HSE12s run on Heusler TmPd2Sn finished: electronic density of states near the Fermi level (within about 0.2 eV) = 2.300 states/eV per atom, spin polarization P close to the Fermi level = -83.90 %, largest local spin magnetic moment μ_spin = 2.043 μB
HSE run on silver aluminium oxide [Pna21, no. 33], Li_Al, 1 out of 8 finished: computed max. energy gap near EF = 1.314 eV, computed energy gap between occupied and unoccupied states = 0.624 eV, total magnetization of the cell = 2 μB, largest local spin magnetic moment μ_spin = 0.320 μB; vs expt.: undoped AgAlO2 (orthorhombic β, Pna21): band gap = 2.95 eV
GGA-PBEsol run on Sr2SnS3 [C2/c, no. 15], (001) facet, 4.0 Å thick film finished: E_vac − E_CBM = 2.90 eV
HISS run on HfZrS2Te2 [Cm, no. 8] finished: computed electronic band gap = 0.54 eV